Computed values

| compound | space group | functional | CIE L* | CIELAB a* (+ red, − green) | colour coordinate b* | CIELAB chroma C* |
|---|---|---|---|---|---|---|
| SrCu3Zn | Imma | r²SCAN | 85 | -2 | 8 | 8 |
| RhPt2Ag | R-3m | r²SCAN | 88 | -1 | 5 | 5 |
| tetragonal Y2Pd2Pt4Si | I4/mmm | r²SCAN | 80 | -1 | 2 | 2 |
| tetragonal Ca2Ni4ZnSb3 | P-4m2 | r²SCAN | 76 | -2 | 13 | 13 |
| rhombohedral Mg2RuZn3 | R-3m | r²SCAN | 75 | 1 | -6 | 6 |
| tetragonal Mg2Zr2NiPtZn2 | P-4m2 | r²SCAN | 75 | -1 | 0.00 | 2 |
| tetragonal Ti2MnFeIr2Al2 | P-4m2 | r²SCAN | 73 | 2 | -1 | 2 |
| orthorhombic MgIr6Al5 | Immm | r²SCAN | 73 | 1 | 4 | 4 |
| tetragonal TiPt5Zn2 | I4/mmm | r²SCAN | 83 | 2 | 2 | 3 |
| tetragonal TaNi2Ir | P4/mmm | r²SCAN | 84 | -1 | 3 | 3 |
| Sc2Hf2Sn2N | I4/mmm | r²SCAN | 75 | -3 | 3 | 4 |
| MgCu2As2 | I4/mmm | r²SCAN | 72 | 7 | 1 | 7 |